Calculated properties

compound & symmetry & case & method & remark & result \\
\hline
α-cristobalite SiO₂(101) slab terminated by 2.4 Me3SiO and 2.4 OH groups per nm² of surface & - & C atom (in C3H6O; bonded to O and 2 C, and to C of the surface) of reacted acetone (turned into C4H9O (with CH3 from the slab, on Si)), coverage 0.61 per nm² & HSE06 ΔSCF on r2SCAN+rVV10 geometries & not checked against measurements; one of several forms of this termination; other products may be lower & core-level C 1s binding-energy shift (relative to C bonded to O and 2 C in gaseous acetone) -2.57 eV \\
gaseous SeBr4 & - & name: selenium tetrabromide & ωB97M-V//ωB97X-D3(BJ) & - & Br 4p weight in the hole orbital created by vertical ionization 88 %; Se 4s weight in the hole orbital created by vertical ionization 6 %; Se 4p weight in the hole orbital created by vertical ionization 4 %; RMS radius of the vertically ionized orbital 2.7 Å \\
CH3O adsorbed on Ir(111) precovered with 7.8 Cl per nm² & - & 1.03 nm² cell & rev-vdW-DF2 & the layer rearranges into a higher form than its reference, and a lower one may exist; the search may have missed a lower arrangement of the layer & shortest interfacial O–Ir bond, adsorbate O to surface Ir 2.14 Å; r(C–H) within the adsorbate 1.10 Å; r(C–O) within the adsorbate 1.44 Å \\
non-crystalline InGaZnO₄ & - & O atom (neighbours Ga at 1.89 Å (which has 6 O), In at 2.11 Å (5 O), In at 2.26 Å (4 O); 2.88 Å from the defect) at an O vacancy (charge 0; the missing O was bonded to 2 In and 1 Ga; nearest metals Ga at 1.7 Å, In at 1.9 Å, In at 2.7 Å, In at 3.5 Å and In at 3.6 Å) & HSE06 ΔSCF on r2SCAN geometries & not checked against measurements; a learned potential made the glass & ΔEB(O 1s) with respect to the pristine-film O average -1.28 eV \\
clean AlN(101̄0) & - & intact adsorbed MoO2Cl2, coverage 1.08 per nm² & r2SCAN on r2SCAN+rVV10 geometries & partly dissociated, with a bond stretched by over 18%; at best metastable, as a reacted form is lower & adsorbate-induced vacuum level shift relative to the adsorbate-free surface 0.64 eV \\
wurtzite-type GaN with lutetium substituted on 16.7% of the cation sites & - & (0001) film at 0% biaxial strain, one quasi-random Ga40Lu8N48 cell, lowest unconstrained path found for polarization reversal in 48 formula units & r2SCAN+rVV10 & not checked against measurements & ferroelectric switching barrier 101.7 meV per formula unit \\
amorphous In-Ga-Zn oxide (In:Ga:Zn = 5:1:3) & - & O atom (neighbours Zn at 1.92 Å (which has 4 O), Zn at 2.10 Å (4 O), In at 2.12 Å (5 O), In at 2.29 Å (4 O); 2.8 Å from the defect) at an O vacancy (charge +1; the missing O was bonded to 3 In and 1 Zn; nearest metals In at 1.9 Å, In at 2.1 Å, In at 2.7 Å, Zn at 2.7 Å and In at 3.6 Å) & LAK on r2SCAN geometries & a learned potential made the glass; it may ionize in a larger cell; this form is never the stable one in HSE06 & s contribution to the local spin moment in the PAW sphere 0.006 electrons; p-projected spin density integrated over the atomic PAW sphere 0.050 electrons \\
gaseous InHEt & - & name: ethylhydridoindium & ωB97M-V without VV10//ωB97X-D3(BJ) & - & molecular dipole moment 0.79 D \\
chlorinated α-Al₂O₃(0001) (terminal Cl: 5.1 nm⁻², bridging OH: 5.1 nm⁻²) & - & etch step *AlCl + *O + HF(g) + HF(g) → *AlCl-F + *O-H + HF(g) (HF splitting its H-F bond over AlCl and O, with a second HF as the proton's relay), 1.37 nm² cell & r2SCAN+rVV10 & not checked against measurements; a higher saddle may lie on the way; the saddle covers only a later part of the step & activation energy Ea referenced to the path's starting point 0.16 eV; relative TS energy (separated reactants = 0) -0.86 eV; maximum energy increase from any state to any later state along the reaction path, counting desorption 0.57 eV \\
OH-terminated amorphous Ta₂O₅ (4.7 OH nm⁻²) & - & full inhibitor layer of pyridine (bound by pyridine → pyridine*), 1.27 nm² cell, 1.6 molecules per nm² & r2SCAN+rVV10 & one more molecule would fit; one patch of a glass that a learned potential made; the slab has a lower form & highest occupied state of the slab referenced to the vacuum level -5.84 eV; lowest unoccupied level of the slab relative to vacuum -2.39 eV \\
reactant complex of the gas-phase reaction MoF6 + cyclo[NHSiH2NHSiH2] → Mo(cyclo[NSiH2NHSiH2])F5 + HF & - & singlet; second reactant: a molecular model of a silazane ring of two Si; surface modeled: silicon nitride & ωB97X-D3(BJ) & - & molybdenum–fluorine distance for the bond that the reaction cleaves 1.86 Å; Mo-F Mayer bond order (bond broken by the reaction) 0.94; hydrogen–nitrogen distance for the bond that the reaction cleaves 1.02 Å; H-N Mayer bond order (bond broken by the reaction) 0.89; separation of the molybdenum and nitrogen atoms between which the reaction forms a bond 2.23 Å; Mayer bond order for the molybdenum–nitrogen bond established in the course of the reaction 0.62 \\
the gas-phase reaction YCl2(OH) → YCl2 + OH & - & - & a collision-limit estimate on ωB97M(2)//PBE0-D3(BJ) & not checked against measurements & common logarithm of an upper bound on the high-pressure-limit rate constant in s⁻¹ at 200 °C -41.7; common logarithm of an upper bound on the high-pressure-limit rate constant in s⁻¹ at 300 °C -31.4; common logarithm of an upper bound on the high-pressure-limit rate constant in s⁻¹ at 400 °C -24.2 \\
amorphous HfO2 with 6.7 OH per nm² & - & reaction O-H* + HfI4 → O-HfI3* + HI at a full inhibitor layer of butanethiol (bound by BuSH + OH* → C4H9S* + H2O; 3.3 per nm²), less one molecule per cell,, 1.19 nm² cell & ωB97M-V//r2SCAN+rVV10 & not checked against measurements; one patch of a glass that a learned potential made; the separated products may be too high & overall reaction energy, separated reactants to separated products -0.76 eV \\
gas-phase reaction HfCpH3 → HfCpH2 + H & - & - & r2SCAN-D4//PBE0-D3(BJ) & not checked against measurements & reaction enthalpy for bond cleavage at 298 K 321.3 kJ mol⁻¹ \\
bare (001) face of TiSi₂ in the C54 structure versus a-HfO₂ with an areal OH density of 6.7 nm⁻² & - & initial uptake of tetrakis(dimethylamido)hafnium after the inhibitor (dimethylamino)trimethylsilane (100 Pa; a layer with a one-molecule gap in each cell wherever it stays), precursor at 10 Pa & transition-state theory on rev-vdW-DF2//r2SCAN+rVV10 (no better than guessing on published processes) & this method missed its lab check on sticking probabilities; first steps on ideal surfaces, not a film's selectivity; one patch of a glass that a learned potential made; the slab has a lower form; this approach missed its lab check on selectivity; uptake on HfO2 is rough; uptake on TiSi2(001) is rough & log₁₀ of the uptake-rate ratio of TiSi₂(001) to HfO₂ at 150 °C 3.1; log₁₀ of the uptake-rate ratio of TiSi₂(001) to HfO₂ at 250 °C 4.3 \\
hydrogenated amorphous silicon carbonitride (SiCN:H) with 39% H (modelled as Si36N22C28H54) & - & reaction Si-N + HCl → Si-Cl + H-N of one molecule with one Si-N bond, at one 1.77 Å bond picked as typical, with the attacked Si bonded to 1 N and 3 C, and the leaving N to 3 Si at angles of 113° and 119° to the bond, in the product & r2SCAN+rVV10 & the glass is a bond-switching model & QTAIM charge of the attacked Si center 2.73 e; leaving N Bader charge -2.01 e; Bader charge on the Cl atom of the molecule -0.76 e; QTAIM charge of the transferred H atom 0.45 e \\
N on O's site in amorphous Ga-Zn oxide (Ga:Zn = 1:5) & - & - & HISS & a learned potential made the glass; not checked against measurements, and a related check on crystals missed & standard deviation of the (+1/-1) charge transition level over sites 0.38 eV; standard deviation across defect sites of the +1/-1 thermodynamic transition level measured from the valence band edge 0.40 eV \\
bare Cu(111) & - & reaction C2H5O* → C2H4O + H* at a full inhibitor layer of ethanol (bound by EtOH → C2H5O* + ½ H2; 4.7 per nm²), 1.48 nm² cell & r2SCAN+rVV10 & - & net Bader charge of the reacting C atom at the TS 0.83 e; net Bader charge of the reacting O atom at the TS -1.22 e; net Bader charge of the reacting H atom at the TS -0.25 e \\
Be-substituted polar orthorhombic ZrO₂ with Be on 9.38% of cation sites and 4.69% of the O sites vacant to compensate it & - & stress-free, one quasi-random Zr29Be3O61 cell, single domain, axis 1 the long one and 3 along the polarization as counted from fluorite & r2SCAN+rVV10 & not checked against measurements; a more distorted form of the stress-free polar phase is lower & elastic stiffness C11 330 GPa; elastic stiffness C22 345 GPa; elastic stiffness C33 344 GPa; elastic stiffness C23 116 GPa; elastic stiffness C13 116 GPa; elastic stiffness C12 134 GPa \\
gaseous MoS2 & - & name: molybdenum disulfide & B2GP-PLYP-D3(BJ)//ωB97X-D3(BJ) & not checked against measurements; spin-contaminated & vertical ionization potential 8.66 eV; adiabatic ionisation energy 8.37 eV; vertical electron affinity 2.06 eV; adiabatic electron affinity (AEA) 2.39 eV; anion vertical detachment energy 3.10 eV \\
asymmetric 70° grain boundary in hexagonal close-packed ruthenium with boundary planes (10 6̄ 4̄ 1)/(8 6̄ 2̄ 9̄) & - & - & r²SCAN & not checked against measurements & grain boundary energy per unit area 2.21 J/m2 \\
amorphous In-Ga-Zn oxide (In:Ga:Zn = 2:3:1) & - & O atom (bonded to 3 Ga; 3.58 Å from the defect) at interstitial H (charge -1; as a hydroxyl; nearest metals Zn at 2.5 Å, Ga at 2.5 Å, Ga at 2.6 Å, Ga at 2.8 Å and Ga at 3.2 Å) & LAK on r2SCAN geometries & such values missed their lab check; a learned potential made the glass; metals trap two of the electrons, and in HSE06 such forms are almost never as stable as charge +1 & electric quadrupole coupling constant C_Q of the O-17 nucleus 5.02 MHz \\
Hf₃Te₂ & I4/mmm, no. 139 & r2SCAN structure & PBEsol + Boltzmann transport with a constant relaxation time & the same calculation in r2SCAN missed its lab check on Hall coefficients for a constant mean free path; without dispersion, so weakly bound layers or chains may lie too far apart; so anisotropic that a polycrystal's value can lie far from the mean & ordinary RH (B ∥ a, B → 0, 295 K) 6.79 ×10⁻¹⁰ m³/C; low-field ordinary Hall coeff. (295 K, B ∥ c, n-type negative) -3.70 ×10⁻¹⁰ m³/C; orientationally averaged weak-field ordinary Hall coefficient at 295 K 3.29 ×10⁻¹⁰ m³/C \\
gaseous Sn(NEtMe)4 & - & - & PBE0-D3(BJ) & - & shortest Sn-N distance, centre to ligand 2.018 Å; maximum centre–ligand Sn–N bond distance 2.042 Å; q(Sn) of the central atom, IAO 1.46 e; q_Bader(Sn), central atom 2.18 e \\